Computed values

At the r2SCAN-D4//ωB97X-D3(BJ) level, the gas-phase dissociative electron attachment e⁻ + CdCl2 → CdCl + Cl⁻ (remark: not checked against measurements) shows a thermochemical reaction threshold ΔE(0 K) of 0.28 eV.

At the HSE06 level, substitutional F at the O site in a-InGaZnO with In:Ga:Zn = 5:1:3 (first coordination shell of the O site before defect formation: Zn 1.99 Å, In 2.08 Å, Zn 2.12 Å, In 2.19 Å) (remark: a learned potential made the glass; not checked against measurements; one site in one model; may include the glass's own relaxation; in a larger cell the conduction band may take its electrons) shows a (+1/−1) transition level below the conduction band of -0.80 eV.

At the r2SCAN+rVV10 level, a polar Pca2_1 Hf0.5Zr0.5O2(001) slab between two RhAl(110) electrodes held at the same potential (8 cation planes thick, ordered alloy, CsCl-type RhAl strained to fit the film, abrupt single-domain model, polarization counted from cubic fluorite, polarized from bottom to top, with one O moved from the film's outermost layer into the electrode at the top interface, one per 79 Å², neutral cell) (remark: not checked against measurements; an electrode reconstructed; the defect is spread over several sites; an unfinished lab check has two electrodes in the wrong order) shows an energy to transfer that O atom into the electrode of 3.17 eV.

According to HSE06, an O vacancy holding two H (charge +1; as two H on metals; the missing O was bonded to 1 In and 3 Ga; nearest metals Ga at 2.1 Å, Ga at 2.3 Å, In at 2.3 Å, Ga at 2.9 Å and In at 3.6 Å) in a-InGaO (In:Ga = 1:5) (remark: not checked against measurements; a learned potential made the glass; the structure isn't a minimum in HSE06) has a ΔE vs. the mean of the q+1 and q−1 charge states (state q never stable if ΔE > 0) of 1.83 eV.

According to RPBE//rev-vdW-DF2, the decomposition of surface-bound CCHCHCCHO to surface-bound CHCCHCHC and oxygen adatom on Rh(211) (remark: not checked against measurements) has a ΔE_rxn (species adsorbed separately) of -0.24 eV.

According to r2SCAN, L12 Pt3Ag (Pm-3m) (remark: not checked against measurements) has a specific Sharvin conductance, (001) plane of 1.07 ×10¹⁵ S/m², a specific Sharvin conductance, (110) plane of 1.07 ×10¹⁵ S/m², a specific Sharvin conductance, (111) plane of 1.04 ×10¹⁵ S/m² and a ⟨G/A⟩ in the ballistic limit, averaged over all plane normals of 1.07 ×10¹⁵ S/m².

According to HSE06, N_i–As_Si in diamond cubic Si (Fd-3m, no. 227) (ground-state structure at each charge state q) has a lowest principal elastic dipole moment at charge 0 (positive sign: defect expands the lattice) of 2.1 eV, a P2 (q = 0), elastic dipole tensor eigenvalue with P1 ≤ P2 ≤ P3 (positive for expansion) of 2.5 eV and a largest principal value of the elastic dipole tensor in charge state 0 (positive for lattice expansion) of 14.7 eV.

At the r2SCAN level, a suspended (001)-oriented film, 0.84 nm in thickness, of NiSi (Pnma, no. 62) (conduction along [010] at 300 K, partitioned by atomic-sphere projection weights, slab of 12 atomic layers cleaved to leave Si 0.59 Å above the underlying Ni plane on each face, ordered array of 5.9 Cl adatoms per nm² on the upper face) shows a ballistic conductance projected onto layer 12 from the top (Si), normalised to the total of 5.6 %.

At the PBE0-D3(BJ) level, gaseous IrI4 shows an energy of the quartet relative to the doublet of 28.9 kJ/mol.

According to DLPNO-CCSD(T)/CBS//B3LYP-D4 plus ωB97M-V/SMD solvation, the aqueous-phase attack of the OH⁻ ion that cleaves the Si–N bond of Si(NH2)2(OH)-NHSiH3 (a cluster representing silicon nitride) (with 3 extra explicit water molecules and 1 M etchant, via an associative route) (remark: this method missed its lab check; ωB97M-V's Si-N barriers are far below those from measured etch rates) has a largest free energy barrier at 25 °C measured from the reactants or any preceding minimum of 64.0 kJ mol⁻¹ and a log10 of the reaction rate per bond in 1/s from the Eyring equation at 25 °C with 1 M etchant of 1.6.

According to PBEsol, a 3-atom Co cluster on θ-TaN(0001), with a full layer of NH in the places of the next N (lowest form found, unreacted with the surface) (remark: the same calculation in r2SCAN+rVV10 missed its lab check; rests on an intact structure that is metastable against reacting with the surface; an idealized termination) has an E_detach (one atom to an isolated adatom) of 3.05 eV.

According to r2SCAN+rVV10//rev-vdW-DF2, adsorbed cyclo-C(CHCH2)CHCHCHCH on the (110) surface of molybdenum (remark: the same calculation in rev-vdW-DF2 missed its lab check) has a ΔE_form (ref. CH4(g) and H2(g)) of 5.16 eV.

According to rev-vdW-DF2, loss of one H atom from adsorbed CH3 to the surface, forming CH2* and H*, on Si-terminated CoSi2(111) has a C-H separation at the saddle point for the dissociating bond of 1.74 Å, a ν_imag of the transition state (magnitude, slab frozen) of 643 cm^-1, a Bader charge on the adsorbate in the transition state (net) of -0.93 e and a zero-point energy correction to the forward activation energy of -0.13 eV.

At the LC-ωPBE-D3(BJ)/SMD//B3LYP-D4 level, the aqueous etch step in which water breaks the Si-H bond of SiGe (modeled as the cluster Si(GeH3)(OH)2-H) (associative mechanism, in pure water, 3 extra water molecules treated explicitly) (remark: this method missed its lab check) shows a largest free energy barrier at 25 °C measured from the reactants or any preceding minimum of 101.3 kJ mol⁻¹ and a log10 of the Eyring rate constant per bond (s⁻¹) in pure water at 25 °C of -4.9.

At the r2SCAN+rVV10 level, a zero-bias MIM junction of FE Hf0.5Zr0.5O2(001) (Pca2_1) with Ru(0001) on both sides (8 cation planes thick, ordered alloy, hcp Ru strained to fit the film, abrupt single-domain model, polarization counted from cubic fluorite, at the interface that the polarization points toward) (remark: not checked against measurements; the electrode is strained by up to 5.9%) shows an area-normalised count of contacts from film oxygen to electrode ruthenium of 7.6 per nm², a closest O(film)···Ru(electrode) contact of 2.15 Å, a mean contact distance between the film's oxygen and the electrode's ruthenium atoms of 2.19 Å, an area-normalised count of contacts from film zirconium to electrode ruthenium of 20.2 per nm², a closest Zr(film)···Ru(electrode) contact of 2.68 Å and a mean contact distance between the film's zirconium and the electrode's ruthenium atoms of 3.35 Å.

According to LDA, a superlattice built from repeated rutile TiO2/HfO2 (110) bilayers (alternating layers 1 and 1 cation planes thick, no external stress, space group Pm, ideal rutile setting with a ≤ b) (remark: the same calculation in r2SCAN+rVV10 missed its lab check; the cell is polar, so this may be a frozen ferroelectric's response; undoped rutile TiO2 comes out much too soft) has a soft-mode frequency (E ∥ a) of 177 cm^-1, a soft TO mode frequency for E ∥ b of 177 cm^-1, a frequency of the c-polarised soft phonon of 71 cm^-1, a fractional soft-mode contribution to ε_ion along a of 0.45, a relative contribution of the soft mode to the lattice dielectric constant along b of 0.45 and a soft-mode fraction of the ionic dielectric constant along c of 0.22.

According to ωB97M-V without VV10//ωB97X-D3(BJ), gaseous Si(vinyl)F2 (name: difluoro(vinyl)silicon) has an electric dipole moment of 2.28 D.

According to transition-state theory on r2SCAN+rVV10, the reaction C2H3O2* + H2O → AcOH + OH* at a full inhibitor layer of acetic acid (bound by AcOH + NH2* → C2H3O2* + NH3; 4.3 per nm²) on a-Si3N4 slab terminated by NH2 (4.3 nm⁻²) and NH (4.3 nm⁻²) (1.16 nm² surface unit cell, gas-phase pressure of 10 Pa) (remark: this method missed its lab check on layers' densities and losses; its edge-sharing tetrahedra may be unusually reactive; one patch of a glass that a learned potential made; the loss may only thin the layer; the saddle covers only part of the step; the slab has a lower form; the top comes before the co-reactant splits) has a log10 of the site-normalised net rate (s⁻¹) at 150 °C, parallel reactions not considered of -4.3, a log10 of the site-normalised net rate (s⁻¹) at 250 °C, parallel reactions not considered of -3.5, a log10 of the site-normalised net rate (s⁻¹) at 350 °C, parallel reactions not considered of -3.0 and a log10 of the site-normalised net rate (s⁻¹) at 450 °C, parallel reactions not considered of -2.5.

According to transition-state theory on ωB97M-V//r2SCAN+rVV10, the reaction O-H* + MoO2Cl2 → O-MoO2Cl* + HCl at a full inhibitor layer of trimethoxy(propyl)silane (bound by Si(nPr)(OMe)3 + H* → SiC5H13O2* + CH4O; 1.6 per nm²) on a-Ta2O5 with an OH site density of 4.7 sites/nm² (1.27 nm² surface unit cell, gas-phase pressure of 10 Pa) (remark: not checked against measurements; one patch of a glass that a learned potential made; the slab has a lower form; with estimated vibrations) has a log10 of the site-normalised net rate (s⁻¹) at 250 °C, parallel reactions not considered of 1.7, a log10 of the site-normalised net rate (s⁻¹) at 400 °C, parallel reactions not considered of 1.2 and a log10 of the site-normalised net rate (s⁻¹) at 550 °C, parallel reactions not considered of 0.9.

At the HSE06 on r2SCAN geometries level, the metal with the most spin at an O vacancy (charge +1) in low-density amorphous InGaZnO4 (5.53 g/cm³) (remark: not checked against measurements; a learned potential made the glass; this method's Ga and In couplings were 30 to 70% too small in two measured radicals; the isotropic part lacks core polarization; such forms are almost never the stable ones; some sites may ionize in a larger cell) shows an isotropic ⁶⁹Ga hyperfine coupling (mean over 15 sites where that is Ga) of 1525 MHz, an isotropic ⁶⁹Ga hyperfine coupling (lowest of 15 sites where that is Ga) of 836 MHz, an isotropic ⁶⁹Ga hyperfine coupling (highest of 15 sites where that is Ga) of 2908 MHz and a scatter (1σ) of the isotropic ⁶⁹Ga hyperfine coupling (over 15 sites where that is Ga) of 568 MHz.

According to r2SCAN on r2SCAN+rVV10 geometries, intact adsorbed aniline on bare C54-phase TiSi2(001) (adsorbate coverage of 0.64 per nm²) (remark: the thin slab distorts; the surface is metastable, as it has a lower form; a bond of the surface opens) has a Φ (with adsorbate) of 3.30 eV.

According to HSE06 (partly with r2SCAN force constants) + T-matrix and Boltzmann transport, Cr on B's site in BN (F-43m) (charge +1, 2 unpaired electrons, no free-carrier scattering, 1e20 defects/cm³) (remark: the same calculation in r2SCAN missed its lab check on dopants that give free carriers; leaves out scattering by the defect's spin or reorientation; from a small supercell, whose images affect the defect strongly) has a κ_lat at 300 K with the defects modeled as pure mass disorder of 417 W/m-K.

According to r2SCAN, lanthanum-doped Hf0.75Zr0.25O2 in the polar Pca2_1 phase, La on 6.25% of cation sites with compensating V_O on 1.56% of O sites (unstressed, disorder represented by a single Hf23Zr7La2O63 quasirandom cell) (remark: not checked against measurements) has a one third of the trace of the optical dielectric tensor of 4.75.

At the ωB97M-V//ωB97X-D3(BJ) level, the electron-attachment-induced fragmentation of vapor-phase GaH2F into GaH2⁻ and neutral F (remark: not checked against measurements) shows a thermochemical reaction threshold ΔE(0 K) of 4.47 eV.

According to r2SCAN, a Zn atom (neighbours O at 1.97, 1.99 and 1.99 Å; H at 1.63 Å; nearest metal Zn at 2.84 Å; 1.63 Å from the defect) at interstitial H (charge -1; as H on metal; nearest metals Zn at 1.6 Å, Zn at 1.7 Å, Ga at 3.1 Å, In at 3.3 Å and In at 3.3 Å) in a-In–Ga–Zn–O with cation ratio In:Ga:Zn = 3:1:2 (remark: not checked against measurements; a learned potential made the glass; usually not the lowest form at this charge; without the cell's charged background, about 0.2 eV higher per unit of positive charge; with the core hole its sign may differ) has a Zn 1s XPS binding energy shift (initial-state approximation) referenced to the mean of all Zn sites in the defect-free film of 0.14 eV and an initial-state contribution to the Zn 1s binding energy shift, referenced to the same atom with no defect present of 0.06 eV.

According to r2SCAN on r2SCAN+rVV10 geometries, an unsupported 8-cation-layer Hf0.5Zr0.5O2 (112) slab cleaved from the tetragonal P42/nmc phase (indexing cell: 3.6 × 3.6 × 5.2 Å, cation order: alternating Hf/Zr planes, adsorbates: none) (remark: not checked against measurements) has a ΔE_bulk of the parent phase relative to the m-phase (P21/c) of 114.1 meV per cation.

According to RPBE at r2SCAN's lattice, Va_In–Si_In in zinc-blende InP (charge -2, Cs symmetry, local vibrational mode: the highest of 6 found about its light atoms, mainly a stretch of P-Si) (remark: further local modes may be missing) has a harmonic frequency calculated in the 64-atom host supercell with one k-point of 444 cm^-1.

At the r2SCAN level, an O atom (bonded to 3 In; 3.86 Å from the defect) at interstitial H (charge -1; as a hydroxyl; nearest metals In at 2.7 Å, In at 2.7 Å, In at 2.7 Å, Ga at 2.8 Å and In at 3.2 Å) in a-InGaO (In:Ga = 3:1) (remark: not checked against measurements; a learned potential made the glass; metals trap two of the electrons, and in HSE06 such forms are almost never as stable as charge +1; includes a lasting rearrangement of the glass; without the cell's charged background, about 0.2 eV higher per unit of positive charge; with the core hole its sign may differ) shows an O 1s XPS binding energy shift (initial-state approximation) referenced to the mean of all O sites in the defect-free film of -0.17 eV and an initial-state contribution to the O 1s binding energy shift, referenced to the same atom with no defect present of 0.06 eV.

At the ωB97M-V//ωB97X-D3(BJ) level, the gas-phase dissociative electron attachment e⁻ + AlH(NEtMe) → AlH⁻ + NEtMe (remark: not checked against measurements) shows a thermochemical reaction threshold ΔE(0 K) of 2.21 eV.

At the TASK level, a-SiO2/a-InGaZnO4 interface with a nearby oxygen vacancy (within a-SiO2, 5.6 Å beyond interface 2, first shell of 2 Si) (remark: one site in one model; one charge is only metastable; not converged with the cell's size; the same calculation in HSE06 missed its lab check) shows a defect level (+2/+1) above EV of a-InGaZnO4 of 2.84 eV.

At the ωB97M-V//ωB97X-D3(BJ) level, the gas-phase dissociative ionization e⁻ + IrCp(NCMe) → IrCp⁺ + MeCN + 2 e⁻ (NCMe: acetonitrile) (remark: not checked against measurements) shows a thermochemical reaction threshold ΔE(0 K) of 8.08 eV.

At the PBEsol (partly with r2SCAN force constants) + T-matrix and Boltzmann transport level, B_Ga in zinc-blende GaP (F-43m, no. 216) (N_defect = 1E+20 cm-3, zero defect charge) (remark: the same calculation in r2SCAN missed its lab check) shows a mean phonon-defect scattering rate at 0.5 THz (mass perturbation only) of 0.0077 ns⁻¹, a mean phonon-defect scattering rate at 1 THz (mass perturbation only) of 0.13 ns⁻¹, a mean phonon-defect scattering rate at 1.5 THz (mass perturbation only) of 0.70 ns⁻¹, a mean phonon-defect scattering rate at 2 THz (mass perturbation only) of 2.6 ns⁻¹ and a mean phonon-defect scattering rate at 3 THz (mass perturbation only) of 25 ns⁻¹.